Formula  Symmetry  System  Functional  Result
(110) MnAsS surface  Pmn2$_1$  outermost layer AsS, subsurface Mn  DFT (r2SCAN)  magnetization integrated within the sphere around each topmost Mn atom 3.78 μB
VAuGa  P4/nmm  (001) surface, ending in Au over Ga  DFT (r2SCAN)  magnetization integrated within the sphere around each topmost V atom 1.42 μB
(001) cerium oxytelluride surface  I4/mmm  outermost layer half a plane of Te, subsurface Ce  DFT (r2SCAN)  magnetization integrated within the sphere around each topmost Ce atom 0.91 μB
(100) LiEuSb surface  Pnma  outermost layer half a plane of Eu, subsurface Li, Sb, Sb, Li, 2 Eu and Li  r2SCAN+rVV10  magnetization integrated within the sphere around each topmost Eu atom 6.94 μB
Na2CuF4  P21/c  (010) surface, ending in F over Na  DFT (r2SCAN)  magnetization integrated within the sphere around each topmost Cu atom 0.76 μB
SrV3O7  Pnma  (100) surface, ending in 2 O over O  r2SCAN+U  magnetization integrated within the sphere around each topmost V atom 0.69 μB
(100) YbMo$_2$Al$_4$ surface  I4/mmm  outermost layer 2 Al, subsurface YbMo$_2$  DFT (r2SCAN)  magnetization integrated within the sphere around each topmost Yb atom 0.20 μB
(103) Ba$_2$Mn$_2$OSe$_2$F$_2$ surface  I4/mmm  outermost layer half a plane of MnO, subsurface Se  DFT (r2SCAN)  magnetization integrated within the sphere around each topmost Mn atom 3.98 μB
(100) europium orthoarsenate surface  I4$_1$/amd  outermost layer O, subsurface EuAsO$_2$  DFT (r2SCAN)  magnetization integrated within the sphere around each topmost Eu atom 5.98 μB
(110) spinel manganous ferrite surface  Fd$\bar{3}$m  outermost layer half a plane of Fe, subsurface O  r2SCAN+U  magnetization integrated within the sphere around each topmost Fe atom 3.36 μB
(010) Sr$_6$Fe(CN$_2$)$_2$N$_3$ surface  P2$_1$2$_1$2  outermost layer half a plane of N, subsurface C, N, Sr, Sr, SrN, FeN, SrN, Sr, Sr, N, C, 2 N and C  DFT (r2SCAN)  magnetization integrated within the sphere around each topmost Fe atom 2.43 μB
Rb3MnH5 (rubidium manganese hydride)  I4/mcm, No. 140  (100) surface, outermost layer Rb, subsurface 2 H  DFT (r2SCAN)  magnetization integrated within the sphere around each topmost Mn atom 3.39 μB
(10$\bar{1}$2) EuZnSi surface  P6$_3$/mmc  outermost layer ZnSi, subsurface 2 Eu  DFT (r2SCAN)  magnetization integrated within the sphere around each topmost Eu atom 6.81 μB
(011) Mn$_2$Al$_{13}$ surface  P$\bar{1}$  outermost layer Al, subsurface 2 Al  DFT (r2SCAN)  magnetization integrated within the sphere around each topmost Mn atom 2.67 μB
(100) SrCoZn$_2$Ga surface  P4/mmm  outermost layer half a plane of SrZn, subsurface CoZnGa  DFT (r2SCAN)  magnetization integrated within the sphere around each topmost Co atom 1.00 μB
(100) Sr$_2$MnSb$_2$ surface  Pnma  outermost layer half a plane of Sb, subsurface 2 Sb and Mn  r2SCAN+rVV10  magnetization integrated within the sphere around each topmost Mn atom 3.90 μB
(100) UTeS surface  Pnma  outermost layer Te, subsurface S  DFT (r2SCAN)  magnetization integrated within the sphere around each topmost U atom 2.06 μB
(21$\bar{3}$0) rubidium nickel tribromide surface  P6$_3$/mmc  outermost layer half a plane of Br, subsurface Br (out of RbBr), Rb (out of RbBr), half a plane of Br, 2 Ni, 2 Br, RbBr, RbBr, 2 Br and 2 Ni  r2SCAN+U+rVV10  magnetization integrated within the sphere around each topmost Ni atom 1.63 μB
(010) MgVO$_3$ surface  Cmcm  outermost layer O, subsurface MgV  r2SCAN+U  magnetization integrated within the sphere around each topmost V atom 0.69 μB
(001) Ruddlesden-Popper Sr$_3$Fe$_2$O$_7$ surface  -  outermost layer O, subsurface Sr  DFT (r2SCAN)  magnetization integrated within the sphere around each topmost Fe atom 3.12 μB
(110) Cu$_2$Te$_2$O$_5$Cl$_2$ surface  P$\bar{4}$  outermost layer O, subsurface Cl  DFT (r2SCAN)  magnetization integrated within the sphere around each topmost Cu atom 0.64 μB
FeB-type MnB  Pnma  (210) surface, ending in B over Mn  DFT (r2SCAN)  magnetization integrated within the sphere around each topmost Mn atom 2.97 μB
(001) rhenium oxide tetrafluoride surface  C2/c  outermost layer O, subsurface F and ReF$_2$  r2SCAN+rVV10  magnetization integrated within the sphere around each topmost Re atom 0.34 μB
(01$\bar{1}$) Co$_2$P$_3$O$_{10}$ surface  P$\bar{1}$  outermost layer O, subsurface Co$_2$O$_3$  r2SCAN+U  magnetization integrated within the sphere around each topmost Co atom 2.71 μB
(001) ZrFe$_2$Si$_2$ surface  I4/mmm  outermost layer half a plane of Zr, subsurface Si  DFT (r2SCAN)  magnetization integrated within the sphere around each topmost Fe atom 2.44 μB
(001) Gd$_5$Ru$_2$ surface  C2/c  outermost layer GdRu, subsurface Gd  DFT (r2SCAN)  magnetization integrated within the sphere around each topmost Ru atom 0.43 μB; magnetization integrated within the sphere around each topmost Gd atom 7.10 μB
Ca2MnPt3Ge4  P-4m2  (112) surface, ending in PtGe over Ca2MnPtGe2  DFT (r2SCAN)  magnetization integrated within the sphere around each topmost Mn atom 3.85 μB
(101) BaMn$_2$Ge$_2$ surface  I4/mmm  outermost layer Ge, subsurface Mn  DFT (r2SCAN)  magnetization integrated within the sphere around each topmost Mn atom 3.71 μB
(010) copper(II) hydroxyfluoride surface  P2$_1$/c  outermost layer OH, subsurface CuF  r2SCAN+rVV10  magnetization integrated within the sphere around each topmost Cu atom 0.65 μB
FeF3  Pm-3m  (100) surface, ending in half a plane of F over FeF2  r2SCAN+U  magnetization integrated within the sphere around each topmost Fe atom 3.92 μB
(101) MnFe$_4$B$_2$P surface  I4/mcm  outermost layer half a plane of P, subsurface Fe  DFT (r2SCAN)  magnetization integrated within the sphere around each topmost Fe atom 2.78 μB; magnetization integrated within the sphere around each topmost Mn atom 3.29 μB
(1$\bar{1}$1) C$_{16}$H$_{12}$NiO$_{12}$ surface  P$\bar{1}$  outermost layer H$_2$O (out of H$_2$O$_2$), subsurface half a plane of H, O (out of H$_2$O$_2$) and H$_2$O  r2SCAN+rVV10  magnetization integrated within the sphere around each topmost Ni atom 1.68 μB